{"compound": "tetragonal Mg₅In₄Al", "space_group": "No. 123", "system": "(110) facet, d_slab = 6.8 Å", "method": "LDA", "remark": "doubtful: it includes the strain energy of another functional's geometry", "E_surf [J m⁻²]": 0.71}
{"compound": "hexagonal Mg₂NiSi", "space_group": "No. 194", "system": "(112̄0) facet, d_slab = 8.2 Å", "method": "MS-PBEl", "remark": "doubtful: it includes the strain energy of another functional's geometry", "E_surf [J m⁻²]": 1.07}
{"compound": "ScHf4Rh5", "space_group": "P4/mmm", "system": "(101) surface, 9.5 Å film", "method": "r²SCAN", "E_surf [J m⁻²]": 2.25}
{"compound": "tetragonal InGa₄As₂Sb₃", "space_group": "No. 119", "system": "(100) facet, d_slab = 8.5 Å", "method": "HISS", "remark": "doubtful: it includes the strain energy of another functional's geometry", "E_surf [J m⁻²]": 0.56}
{"compound": "Na2TlAs", "space_group": "P21/m", "system": "(010) surface, 11.3 Å film", "method": "PBEsol", "E_surf [J m⁻²]": 0.40}
{"compound": "tetragonal LaIrSbO", "space_group": "No. 129", "system": "(101) facet, d_slab = 7.6 Å", "method": "TM", "remark": "doubtful: it includes the strain energy of another functional's geometry", "E_surf [J m⁻²]": 1.19}
{"compound": "monoclinic Pb₃S₂I₂", "space_group": "No. 12", "system": "(001) facet, d_slab = 16.2 Å", "method": "HISS+SOC", "remark": "doubtful: it includes the strain energy of another functional's geometry", "E_surf [J m⁻²]": 0.04}
{"compound": "rhombohedral Cd₄ZnS₄Se", "space_group": "No. 160", "system": "(112̄0) facet, d_slab = 8.2 Å", "method": "Stillinger-Weber (force field)", "E_surf [J m⁻²]": 0.92}
{"compound": "Sc2MnRh3", "space_group": "P-3m1", "system": "(10-10) surface, 11.5 Å film", "method": "PBEsol", "E_surf [J m⁻²]": 2.11}
{"compound": "monoclinic InGaTe₃", "space_group": "No. 9", "system": "(010) facet, d_slab = 12.8 Å", "method": "PBEsol", "E_surf [J m⁻²]": 0.28}
{"compound": "monoclinic TaV₅C₆", "space_group": "No. 12", "system": "(010) facet, d_slab = 8.9 Å", "method": "PET-OMAD-S (machine-learned potential)", "E_surf [J m⁻²]": 3.23}
{"compound": "orthorhombic TaW₂Mo", "space_group": "No. 71", "system": "(010) facet, d_slab = 4.5 Å", "method": "r²SCAN", "E_surf [J m⁻²]": 3.20}
{"compound": "hexagonal Mg₄Pt₂GaSi", "space_group": "No. 187", "system": "(112̄0) facet, d_slab = 8.6 Å", "method": "r2SCAN+SOC", "remark": "doubtful: it includes the strain energy of another functional's geometry", "E_surf [J m⁻²]": 1.21}
{"compound": "tetragonal Zr₂TiGa₂", "space_group": "No. 127", "system": "(101) facet, d_slab = 11.6 Å", "method": "HSE06", "remark": "doubtful: it includes the strain energy of another functional's geometry", "E_surf [J m⁻²]": 2.12}
{"compound": "rhombohedral ZrInSeS", "space_group": "No. 160", "system": "(112̄0) facet, d_slab = 7.2 Å", "method": "HSE06", "remark": "doubtful: it includes the strain energy of another functional's geometry", "E_surf [J m⁻²]": 0.55}
{"compound": "tetragonal BaSr", "space_group": "No. 141", "system": "(001) facet, d_slab = 9.6 Å", "method": "HSE06", "remark": "doubtful: it includes the strain energy of another functional's geometry", "E_surf [J m⁻²]": 0.32}
{"compound": "monoclinic SrSbS₂I", "space_group": "No. 11", "system": "(010) facet, d_slab = 7.9 Å", "method": "PBEsol", "E_surf [J m⁻²]": 0.29}
{"compound": "monoclinic SrP₂", "space_group": "No. 14", "system": "(001) facet, d_slab = 8.9 Å", "method": "sX-LDA", "remark": "doubtful: it includes the strain energy of another functional's geometry", "E_surf [J m⁻²]": 0.80}
{"compound": "orthorhombic CuSbTe", "space_group": "No. 62", "system": "(100) facet, d_slab = 12.8 Å", "method": "r²SCAN", "E_surf [J m⁻²]": 0.33}
{"compound": "rhombohedral SrMgPdAg", "space_group": "No. 160", "system": "(112̄0) facet, d_slab = 9.2 Å", "method": "PBEsol", "E_surf [J m⁻²]": 0.87}
{"compound": "orthorhombic BaY₃Ru", "space_group": "No. 51", "system": "(001) facet, d_slab = 19.9 Å", "method": "BEEF-vdW", "remark": "doubtful: it includes the strain energy of another functional's geometry", "E_surf [J m⁻²]": 0.62}
{"compound": "La2PtAs2", "space_group": "P63/mmc", "system": "(10-10) surface, 7.5 Å film", "method": "HSE06", "remark": "doubtful: it includes the strain energy of another functional's geometry", "E_surf [J m⁻²]": 1.33}
{"compound": "orthorhombic MgHN", "space_group": "No. 40", "system": "(110) facet, d_slab = 7.0 Å", "method": "HSE06", "E_surf [J m⁻²]": 1.01}
{"compound": "tetragonal CeRuSi₃", "space_group": "No. 107", "system": "(100) facet, d_slab = 10.4 Å", "method": "r2SCAN+SOC", "remark": "doubtful: it includes the strain energy of another functional's geometry", "E_surf [J m⁻²]": 1.49}